Calculations on ScZnAlO4 [R3m, no. 160] with PBEsol yield an electron effective mass m* of 0.40 m_e.
Calculations on ordered Ga0.5Al0.5P [Pmc21, no. 26] (+2.25% [010]/[001] shear strain) with PBE (remark: doubtful) yield an electron effective mass m* of 0.32 m_e.
With PBE, we obtain for In2AlP2As [Imm2, no. 44] (uniaxial [010] strain of -1%) an electron effective mass m* of 0.08 m_e.
With PBEsol, we obtain for NaAlS2 [I41/amd, no. 141] an electron effective mass m* of 0.55 m_e.
With PBE, we obtain for Mg2ZnO3 [P-6m2] (+0.5% biaxial strain in the (0001) plane) an electron effective mass m* of 0.29 m_e.
Calculations on SnPbSSe [Pm, no. 6] (uniaxial [010] strain of -0.75%) with LDA yield an electron effective mass m* of 0.13 m_e.
Calculations on TiWO5 [I4mm, no. 107] with LDA+U (remark: doubtful) yield an electron effective mass m* of 0.38 m_e.
With PBE+D3, we obtain for ordered SnS1.5Se0.5 [Pm, no. 6] (+1% isotropic strain within the (100) plane) (remark: doubtful) an electron effective mass m* of 0.34 m_e.
With PBE, we obtain for ordered Si0.5Sn0.5 [R3m, no. 160] (-1% isotropic strain within the (0001) plane) (remark: doubtful) an electron effective mass m* of 0.03 m_e.
Calculations on Cd3Mg3SSe5 [P3m1, no. 156] with WC yield an electron effective mass m* of 0.14 m_e.
Calculations on ordered Zn0.5Cd0.5Ga0.5In1.5O4 [R3m, no. 160] with r2SCAN yield an electron effective mass m* of 0.21 m_e.
With PBE, we obtain for ordered LiTa0.5Nb0.5O3 [R-3, no. 148] an electron effective mass m* of 0.62 m_e.
Calculations on Ba3Ti2SnO9 [Cmmm, no. 65] (at 10 gigapascals) with LDA (remark: doubtful) yield an electron effective mass m* of 1.20 m_e.
Calculations on ferroelectric LiNbO3 [R3c] with GLLB-SC (remark: doubtful) yield an electron effective mass m* of 1.33 m_e.
With WC, we obtain for Pb2SnTiO6 [Pm, no. 6] an electron effective mass m* of 0.57 m_e.
With PBE, we obtain for cotunnite SrF2 an electron effective mass m* of 0.48 m_e.
With PBEsol, we obtain for AuInS3 [C2/c] an electron effective mass m* of 0.51 m_e.
With PBE+D3(BJ), we obtain for InGa2N3 [I-4m2, no. 119] an electron effective mass m* of 0.07 m_e.
With PBEsol, we obtain for Ga2AlN3 [Imm2, no. 44] (ε = +2% along [010], all other strain components zero) an electron effective mass m* of 0.20 m_e.
With PBEsol, we obtain for ordered Mg0.2Cd0.6Zn0.2Te [Cm, no. 8] (-2% isotropic strain within the (001) plane) an electron effective mass m* of 0.09 m_e.
Calculations on CaMgSeTe [R3m, no. 160] with PBE yield an electron effective mass m* of 0.18 m_e.
Calculations on SnSiSe4 [C2] with PBE yield an electron effective mass m* of 0.48 m_e.
Calculations on LiInSnO4 [Pmc21, no. 26] with PBEsol yield an electron effective mass m* of 0.27 m_e.
Calculations on a nanosheet of TiBr2 (uniaxial Δa/a0 = +1.2%, with a the shortest lattice vector) with PBEsol (remark: doubtful: the gap is so narrow that the bands may be inverted) yield an electron effective mass m* of 0.95 m_e.
With PBE, we obtain for orthorhombic tridymite (SiO2) [C2221, no. 20] (uniaxial [010] strain of -4.5%) an electron effective mass m* of 0.55 m_e. In the lab, SiO2 (amorphous) shows an electron mass of 0.5 m_e (film, tunnelling effective mass, thermally grown thin oxide, Fowler-Nordheim tunnelling).
Calculations on InAlO3 [Cc] with PBE yield an electron effective mass m* of 0.39 m_e.
With r2SCAN, we obtain for wurtzite AlP (under biaxial strain of -3.6% in the (11-20) plane, other dimensions fixed) an electron effective mass m* of 0.32 m_e.
With PBE, we obtain for chalcopyrite CuAlS2 (uniaxial [100] strain of +1%) an electron effective mass m* of 0.21 m_e. Experiment gives unstrained CuAlS2 (I-42d) an electron mass of 0.12 m_e (single crystal, exciton reflectivity analysis).
With RPBE, we obtain for Y2CdSe4 [Fd-3m, no. 227] (at 1.5 gigapascals) an electron effective mass m* of 0.17 m_e.
With r2SCAN, we obtain for CsRbSiBrI5 [Imm2, no. 44] (+0.8% isotropic strain within the (001) plane) an electron effective mass m* of 0.34 m_e.
With r2SCAN, we obtain for Mg2ScTaO6 [P4/mmm, no. 123] an electron effective mass m* of 0.34 m_e.
Calculations on cubic KBH4 [F-43m] (+1% uniaxial strain along [110]) with WC (remark: doubtful) yield an electron effective mass m* of 0.66 m_e.